First-principles data

hafnium nitride, (11-20) thin film, thickness ≈ 8 Å, Ti substituted for the outermost Hf
functional: HSE12
computed Eg: 0.00 eV

Ti2RuPt5 (Pbam), neutral Pt vacancy (site 3 of 3), 32-atom cell
functional: r2SCAN+SOC
near-Fermi-level density of states (DOS, window half-width ≈ 0.4 eV): 0.520 states/eV per atom

YRuIn3 (Pm-3m, No. 221)
functional: LDA
near-Fermi-level density of states (DOS, window half-width ≈ 0.4 eV): 0.461 states/eV per atom

Rb5AuO2Te (P4/mmm)
functional: r²SCAN
GH: 10.31 GPa
VRH Young's modulus: 26.81 GPa
elastic stiffness coefficient c11: 40.57 GPa
elastic stiffness coefficient c12: 8.44 GPa
elastic stiffness coefficient c13: 13.48 GPa
elastic stiffness coefficient c33: 52.04 GPa

Sr2Zr3O8 (C2/m), S substituting for O (site 1 of 3), 1 in 16
functional: LAK
computed largest spacing between adjacent energy levels near the Fermi level: 4.019 eV
computed E_gap (HOMO-LUMO): 4.019 eV

TaWCN (P-6m2, No. 187), neutral N vacancy, 32-atom simulation cell
functional: r²SCAN
near-Fermi-level density of states (DOS, window half-width ≈ 0.4 eV): 0.309 states/eV per atom

NbMn4P2 (P42/mnm, No. 136)
functional: MACE-MPA-0 (machine-learned potential)
volume per atom: 11.8 Å³/atom

MgZr2N (R3m, No. 160)
functional: TASK
near-Fermi-level density of states (DOS, window half-width ≈ 0.2 eV): 0.471 states/eV per atom
mean magnitude of the group velocity on the Fermi surface: 4.093 10⁵ m/s

CdSn3Se4 (10-10) surface (R-3m, No. 166), 6.0 Å thick
functional: r²SCAN
electron affinity: 4.64 eV

Zr2AgIn (P4/mmm, No. 123)
functional: PBEsol
elastic stiffness coefficient c13: 97.60 GPa
elastic stiffness coefficient c33: 156.2 GPa
elastic stiffness coefficient c44: 77.09 GPa
Voigt-Reuss-Hill Poisson ratio ν_VRH: 0.319
aggregate compressional wave velocity VP: 4.550 km s⁻¹
transverse elastic wave velocity in the polycrystal: 2.347 km s⁻¹

Cd3HgS2Te2 (P3m1), (11-20) surface, 10.9 Å film
functional: HSE06
computed minimum vertical band gap: 1.739 eV

Ta3Ni4 (100) surface (I4/mmm, No. 139), 6.3 Å thick
functional: r²SCAN
mean NN distance: 2.472 Å
extent of the slab's atomic coordinates along the surface normal: 4.571 Å
minimum distance between any two atoms: 2.446 Å